## HfTiO₄ (space group P2₁, monoclinic), -0.8% biaxial strain in the (001) plane
PET-OMat-S (machine-learned potential) results
volume: 10.7 Å³/atom